BaCaF (space group P4/nmm, #129)
functional: r2SCAN+rVV10
states at the Fermi level: 0.27 per eV per atom

La3CoIn3Si2 (space group P-62m, #189)
functional: r²SCAN
states at the Fermi level: 0.30 per eV per atom

Hf3Ni2Zn3 (space group P-62m)
functional: r²SCAN
states at the Fermi level: 0.80 per eV per atom

Ca2AuGa5 (space group Cmcm, #63)
functional: r²SCAN
states at the Fermi level: 0.32 per eV per atom

Y3ScMg (space group C2/m)
functional: r²SCAN
states at the Fermi level: 0.72 per eV per atom

SrAlIrO6 (space group P312, #149)
functional: r²SCAN
states at the Fermi level: 0.27 per eV per atom

Hf6InSb2 (space group P-62m, #189)
functional: r²SCAN
states at the Fermi level: 0.30 per eV per atom

ordered Hg0.2Cd0.8O (space group C2/m, #12)
functional: r²SCAN
states at the Fermi level: 0.052 per eV per atom

UPu3P4 (space group Pm-3m, #221)
functional: r²SCAN
states at the Fermi level: 0.82 per eV per atom

hexagonal diamond Sn (space group P63/mmc)
functional: r²SCAN
states at the Fermi level: 0.020 per eV per atom

KInGe (space group P4/nmm, #129)
functional: r²SCAN
states at the Fermi level: 0.19 per eV per atom

Sc2CrRh9 (space group P4/mmm, #123)
functional: r²SCAN
states at the Fermi level: 0.86 per eV per atom